Simulation summary

- ordered BaPd3Sb0.5P0.5 (R-3m, rhombohedral): r2SCAN meta-GGA R(450 nm) 44 %, R(550 nm) 48 %, R(633 nm) 47 %, R(650 nm) 49 %
- Hf4GaGe7 (I-4m2): r2SCAN meta-GGA R(450 nm) 55 %, R(550 nm) 57 %, R(633 nm) 58 %, R(650 nm) 58 %
- PuIr3B2 (P6/mmm, hexagonal): r2SCAN meta-GGA R(450 nm) 46 %, R(550 nm) 45 %, R(633 nm) 49 %, R(650 nm) 50 %
- Ni4CuGa3 (P4/mmm, tetragonal): r2SCAN meta-GGA R(450 nm) 49 %, R(550 nm) 49 %, R(633 nm) 57 %, R(650 nm) 57 %
- Ca2LaAu2 (P21/m, monoclinic): r2SCAN meta-GGA R(450 nm) 48 %, R(550 nm) 58 %, R(633 nm) 62 %, R(650 nm) 62 %
- Ti2NbPd (P4/mmm): r2SCAN meta-GGA R(450 nm) 53 %, R(550 nm) 68 %, R(633 nm) 68 %, R(650 nm) 68 %
- YNiGe2 (Immm): r2SCAN meta-GGA R(450 nm) 46 %, R(550 nm) 50 %, R(633 nm) 50 %, R(650 nm) 50 %
- Ba2MgAg3Zn4 (P-4m2): r2SCAN meta-GGA R(450 nm) 61 %, R(550 nm) 68 %, R(633 nm) 76 %, R(650 nm) 77 %
- LaNi3AuGa (P2/m, monoclinic): r2SCAN meta-GGA R(450 nm) 52 %, R(550 nm) 60 %, R(633 nm) 62 %, R(650 nm) 62 %
- Na2PdBr5 (Cmcm, orthorhombic): r2SCAN+rVV10 R(450 nm) 16 %, R(550 nm) 23 %, R(633 nm) 32 %, R(650 nm) 34 %
- Sc2RuCuGa4 (Amm2): r2SCAN meta-GGA R(450 nm) 50 %, R(550 nm) 50 %, R(633 nm) 55 %, R(650 nm) 55 %
- FrIrO3 (P63/mmc, hexagonal): r2SCAN meta-GGA R(450 nm) 22 %, R(550 nm) 14 %, R(633 nm) 26 %, R(650 nm) 31 %
- Ag2GaAl4 (R-3m): r2SCAN meta-GGA R(450 nm) 79 %, R(550 nm) 77 %, R(633 nm) 80 %, R(650 nm) 81 %
- Ta4RhIr3 (Pmmm, orthorhombic): r2SCAN meta-GGA R(450 nm) 57 %, R(550 nm) 51 %, R(633 nm) 44 %, R(650 nm) 42 %
- HfRh6Ga5 (Cmmm): r2SCAN meta-GGA R(450 nm) 47 %, R(550 nm) 46 %, R(633 nm) 46 %, R(650 nm) 46 %
- ScRhZn (P-62m, hexagonal): r2SCAN meta-GGA R(450 nm) 53 %, R(550 nm) 46 %, R(633 nm) 46 %, R(650 nm) 49 %
- Sc3RhAl2 (P4/mmm, tetragonal): r2SCAN meta-GGA R(450 nm) 49 %, R(550 nm) 58 %, R(633 nm) 58 %, R(650 nm) 58 %
- Y2NiPd (P21/m, monoclinic): r2SCAN meta-GGA R(450 nm) 47 %, R(550 nm) 54 %, R(633 nm) 54 %, R(650 nm) 54 %
- Au5In3 (Cmcm, orthorhombic): r2SCAN meta-GGA R(450 nm) 78 %, R(550 nm) 80 %, R(633 nm) 80 %, R(650 nm) 81 %
- Sr3Al2Si4 (C2/m, monoclinic): r2SCAN meta-GGA R(450 nm) 39 %, R(550 nm) 29 %, R(633 nm) 28 %, R(650 nm) 29 %
- Bi8S3 (R-3m): r2SCAN+rVV10 R(450 nm) 61 %, R(550 nm) 54 %, R(633 nm) 52 %, R(650 nm) 51 %
- Ti6PdSe2 (P-62m, hexagonal): r2SCAN meta-GGA R(450 nm) 52 %, R(550 nm) 57 %, R(633 nm) 61 %, R(650 nm) 62 %
- SrCdGe (Pnma): r2SCAN meta-GGA R(450 nm) 59 %, R(550 nm) 56 %, R(633 nm) 51 %, R(650 nm) 52 %
- NiPdAgIn (F-43m, cubic): r2SCAN meta-GGA R(450 nm) 54 %, R(550 nm) 61 %, R(633 nm) 63 %, R(650 nm) 63 %